WO3 [Pm-3m], +2% biaxial strain in the (110) plane; DFT (PBE) (remark: without LO-TO splitting); highest phonon wavenumber at q = 0 (without LO–TO splitting) 566 1/cm
Al2GaAs3 [I-4m2], +3% biaxial strain in the (110) plane; GFN1-xTB (tight binding) (remark: without LO-TO splitting); highest phonon wavenumber at q = 0 (without LO–TO splitting) 344 1/cm